Calculated properties

- (100) gamma-TeO2 surface, t_film = 10.7 Å: DFT (PBEsol) conduction band minimum below the vacuum level 3.72 eV